Calculated properties

We ran RPBE on D022 tantalum trialuminide (D0_22 structure) (remark: not checked against measurements) and found that its Sharvin conductance per unit area through the (001) plane is 0.149 ×10¹⁵ S/m², its Sharvin conductance per unit area through the (100) plane is 0.127 ×10¹⁵ S/m², its Sharvin conductance per unit area through the (110) plane is 0.124 ×10¹⁵ S/m², its Sharvin conductance per unit area through the (101) plane is 0.136 ×10¹⁵ S/m², its Sharvin conductance per unit area through the (111) plane is 0.130 ×10¹⁵ S/m² and its orientation-averaged ballistic conductance per unit area is 0.139 ×10¹⁵ S/m².
We ran DFT (r2SCAN) on hexagonal SrPd$_5$ [P6/mmm] (geometry optimized at the r²SCAN level) and found that its Sharvin conductance per unit area through the (0001) plane is 0.836 ×10¹⁵ S/m², its Sharvin conductance per unit area through the (10$\bar{1}$0) plane is 0.581 ×10¹⁵ S/m², its Sharvin conductance per unit area through the (11$\bar{2}$0) plane is 0.590 ×10¹⁵ S/m² and its Sharvin conductance per unit area through the (10$\bar{1}$1) plane is 0.807 ×10¹⁵ S/m².